First-principles data

| Compound | System | Functional | Remark | ¹⁷O NMR quadrupolar coupling parameter C_Q [MHz] |
|---|---|---|---|---|
| amorphous InGaZnO4 (cooled at 270 K/ps) | O atom (bonded to 4 Zn; 2.87 Å from the defect) at an O vacancy holding one H (charge -1; as H on metal; the missing O was bonded to 2 In and 2 Zn; nearest metals Zn at 1.9 Å, In at 2.0 Å, In at 2.5 Å, Zn at 2.8 Å and In at 3.5 Å) | HSE06 on r²SCAN geometries | such values missed their lab check; a learned potential made the glass; metals trap two of the electrons, and in HSE06 such forms are almost never as stable as charge +1; includes a lasting rearrangement of the glass | 0.61 |
| Ga2O3 (amorphous) | O atom (bonded to 3 Ga; 2.94 Å from the defect) at an O vacancy (charge 0; the missing O was bonded to 3 Ga; nearest metals Ga at 1.6 Å, Ga at 1.6 Å, Ga at 1.9 Å, Ga at 3.4 Å and Ga at 3.5 Å) | HSE06 on r²SCAN geometries | such values missed their lab check; a learned potential made the glass; the sign means little, as η is near 1 | 4.30 |